First-principles data

Q: What does DFT (r2SCAN) give for MgCuPdAu (Pmmm, orthorhombic)?
A: The crystallographic density D_x is 10.90 g cm⁻³, the mean NN distance is 2.714 Å, the length of lattice vector a is 3.718 Å, the cell parameter along the b axis is 3.954 Å, the lattice parameter c is 4.053 Å and the average nearest-neighbor distance at the 12-coordinate Cu site is 2.765 Å.

Task: estimate the DFT (r2SCAN) result for HfPt₂Cu (I4/mmm, tetragonal).
Answer: crystallographic density D_x 16.99 g cm⁻³, mean NN distance 2.781 Å, length of lattice vector a 3.998 Å, lattice parameter c 7.733 Å and average nearest-neighbor distance at the 12-coordinate Hf site 2.796 Å

Task: estimate the r²SCAN+D3(BJ) result for Zr₂PbAsTe₂ (P4̄m2, tetragonal).
Answer: crystallographic density D_x 8.407 g cm⁻³, mean NN distance 2.984 Å, length of lattice vector a 4.078 Å, lattice parameter c 8.549 Å and average nearest-neighbor distance at the 8-coordinate Pb site 2.948 Å

Task: estimate the r²SCAN+D3(BJ) result for Hf₃S₂Se₃Te (Cm, monoclinic).
Answer: crystallographic density D_x 7.043 g cm⁻³, mean NN distance 2.622 Å, length of lattice vector a 18.93 Å, cell parameter along the b axis 3.649 Å, lattice parameter c 6.918 Å and interaxial angle β in the conventional cell 107.9 deg

Task: estimate the DFT (r2SCAN) result for PbCd₂Se₂S (Cm, monoclinic).
Answer: crystallographic density D_x 5.608 g cm⁻³, mean NN distance 2.635 Å, length of lattice vector a 14.71 Å, cell parameter along the b axis 4.310 Å, lattice parameter c 6.234 Å and interaxial angle β in the conventional cell 111.2 deg

Q: What does rVV10 give for Co4S3OCl4 (P3m1)?
A: The crystallographic density D_x is 4.018 g cm⁻³, the mean NN distance is 2.168 Å, the length of lattice vector a is 6.437 Å, the lattice parameter c is 5.641 Å and the avg. 1NN shell distance (Co site) is 2.245 Å.

Q: What does DFT (r2SCAN) give for K₂PtF₄ (P4/mmm, tetragonal)?
A: The crystallographic density D_x is 4.556 g cm⁻³, the mean NN distance is 2.212 Å, the lattice parameter c is 3.489 Å and the avg. 1NN shell distance (F site) is 1.993 Å.

Q: What does hybrid DFT (HSE06) give for LiSrAs (P4/nmm, tetragonal)?
A: The crystallographic density D_x is 4.027 g cm⁻³, the mean NN distance is 2.862 Å, the length of lattice vector a is 4.467 Å, the lattice parameter c is 7.003 Å and the average nearest-neighbor distance at the 4-coordinate As site is 2.708 Å.

Q: What does DFT (r2SCAN) give for InGa₃NSb₃ (P3m1, trigonal)?
A: The crystallographic density D_x is 5.645 g cm⁻³, the mean NN distance is 2.434 Å, the length of lattice vector a is 4.158 Å, the lattice parameter c is 13.82 Å and the average nearest-neighbor distance at the 4-coordinate N site is 2.308 Å.

Task: estimate the DFT (r2SCAN) result for ordered CuGa₀.₂₅Al₀.₇₅ (P4/mmm, tetragonal).
Answer: crystallographic density D_x 6.380 g cm⁻³, mean NN distance 2.584 Å, length of lattice vector a 4.419 Å, lattice parameter c 5.395 Å and average nearest-neighbor distance at the 8-coordinate Cu site 2.589 Å

Task: estimate the DFT (r2SCAN) result for Sb4BNAs4 (I-4).
Answer: crystallographic density D_x 5.971 g cm⁻³, mean NN distance 2.148 Å, length of lattice vector a 7.839 Å, lattice parameter c 7.346 Å and average nearest-neighbor distance at the 4-coordinate B site 2.069 Å

Q: What does hybrid DFT (HSE06) give for HgCd₂Se₃ (Cc, monoclinic)?
A: The crystallographic density D_x is 6.287 g cm⁻³, the mean NN distance is 2.662 Å, the length of lattice vector a is 7.538 Å, the cell parameter along the b axis is 13.06 Å, the lattice parameter c is 7.542 Å and the interaxial angle β in the conventional cell is 109.5 deg.

Task: estimate the DFT (r2SCAN) result for CuPd₂Sn (Fm3̄m, cubic).
Answer: crystallographic density D_x 10.66 g cm⁻³, mean NN distance 2.714 Å, length of lattice vector a 6.267 Å and average nearest-neighbor distance at the 8-coordinate Cu site 2.714 Å
As measured, CuPd2Sn (cabriite, Pmmm) has a density of 11.1 g/cm³ (directly measured, natural mineral).

Q: What does DFT (r2SCAN) give for Hg₂Tl₄ClF₃ (C222, orthorhombic)?
A: The crystallographic density D_x is 7.968 g cm⁻³, the mean NN distance is 2.780 Å, the length of lattice vector a is 6.329 Å, the cell parameter along the b axis is 13.66 Å, the lattice parameter c is 6.319 Å and the mean F–neighbor distance (4 nearest neighbors) is 2.598 Å.

Q: What does DFT (r2SCAN) give for YCd₂AsO₆ (R3, rhombohedral)?
A: The crystallographic density D_x is 6.653 g cm⁻³, the mean NN distance is 1.957 Å, the length of lattice vector a is 5.476 Å, the lattice parameter c is 13.97 Å and the average nearest-neighbor distance at the 6-coordinate As site is 1.849 Å.

Task: estimate the DFT (r2SCAN) result for Mg₂CdP₂ (P3m1, trigonal).
Answer: crystallographic density D_x 3.720 g cm⁻³, mean NN distance 2.616 Å, length of lattice vector a 4.157 Å, lattice parameter c 6.653 Å and average nearest-neighbor distance at the 7-coordinate Cd site 2.788 Å